Calculated properties

At the Boltzmann equation in the hybrid HSE06 level, Li2GeO3 (Cmc21, no. 36) (temperature: 300) shows an average lattice thermal conductivity at room temperature from the Boltzmann transport equation (HSE06) of 10.84 W m⁻¹ K⁻¹, a phonon thermal conductivity κph in the direction where it is lowest, from the Boltzmann equation with HSE06 at room temperature of 8.03 W m⁻¹ K⁻¹, a ratio of largest to smallest principal lattice thermal conductivity at room temperature from the phonon Boltzmann equation at the HSE06 level of 1.78, a mean frequency-normalised phonon linewidth at room temperature from HSE06 Boltzmann transport of 1.71 % and a κC/(κP + κC) at room temperature (phonon BTE, HSE06) of 3.58 %.